compound, space group, functional, 248 nm k value of the film, n_film(248 nm)
CaRhBi, Pnma, "r²SCAN+rVV10, with independent particles", 1.75, 2.03
bismuth titanium oxide BiTi8O7, No. 65, "r²SCAN, with independent particles", 1.65, 1.40
lanthanum bismuth oxide La2Bi2O7, No. 227, "r²SCAN, with independent particles", 0.44, 2.29
grattarolaite (Fe3O3(PO4)), -, "r²SCAN+U with the gap of HSE06, with independent particles", 0.96, 2.31
intermetallic AuIn, No. 194, "r²SCAN, with independent particles", 1.70, 0.99
Hf4CdZn, Cmmm, "r²SCAN, with independent particles", 2.07, 2.04
bismuth ruthenium oxide BiRuO4, No. 14, "r²SCAN with the gap of HSE06, with independent particles", 1.14, 2.27
Sb16Te3, No. 166, "r²SCAN+rVV10, with independent particles", 1.92, 1.09
titanium vanadium oxide Ti6VO12, No. 1, "r²SCAN+U with the gap of HSE06, with independent particles", 0.56, 2.88
Ti4GeN2, No. 63, "r²SCAN, with independent particles", 1.89, 2.24
NiVTe2, Pmna, "r²SCAN, with independent particles", 1.71, 2.15
La5Sb4S, No. 87, "r²SCAN+rVV10, with independent particles", 1.79, 2.32
FeCo5Ga2, P4/mmm, "r²SCAN, with independent particles", 1.85, 1.87
intermetallic Pt2Zn3Sn2, No. 194, "r²SCAN+rVV10, with independent particles", 2.05, 1.79
zinc vanadium oxide Zn2V4O9, No. 15, "r²SCAN+U with the gap of HSE06, with independent particles", 0.68, 2.84
CrTi2Te4, C2/m, "r²SCAN, with independent particles", 1.97, 2.11
intermetallic MnZn2, No. 141, "r²SCAN, with independent particles", 2.37, 1.85
lithium titanium oxide LiTi4O8, No. 8, "r²SCAN, with independent particles", 1.40, 2.59
ScGe (scandium monogermanide), No. 63, "r²SCAN, with independent particles", 2.56, 2.26
BiAs (bismuth arsenide), No. 160, "r²SCAN+D4, with independent particles", 2.18, 0.92
Bi25FeO40, P23, "r²SCAN+U with the gap of HSE06, with independent particles", 0.73, 3.01
black orthorhombic caesium lead iodide, -, "r²SCAN+rVV10 with the gap of HSE06, with independent particles", 0.98, 1.56
intermetallic Ti6TaRh5, No. 123, "r²SCAN, with independent particles", 3.27, 1.79
bismuth cobalt iron oxide Bi2CoFeO6, No. 146, "r²SCAN with the gap of HSE06, with independent particles", 1.05, 2.84
pyrochlore Lu2Ru2O7, -, "r²SCAN with the gap of HSE06, with independent particles", 1.11, 2.48
Na3Cu2FeO6, C2/m, "r²SCAN+U with the gap of HSE06, with independent particles", 1.21, 1.57
silver iron vanadium oxide AgFe2V3O12, No. 2, "r²SCAN+U with the gap of HSE06, with independent particles", 0.88, 2.45
holmium silver oxide Ho2AgO4, No. 64, "r²SCAN with the gap of HSE06, with independent particles", 0.33, 1.75
Cu2MgSiSe4, I-42m, "r²SCAN with the gap of HSE06, with independent particles", 1.44, 2.56
indium tantalum sulfide InTaS2, No. 187, "r²SCAN, with independent particles", 1.47, 2.76
rhombohedral antimony tritelluride, -, "r²SCAN+D4 with the gap of HSE06, with independent particles", 1.99, 0.68
intermetallic Hf2Fe7, No. 12, "r²SCAN, with independent particles", 2.56, 1.82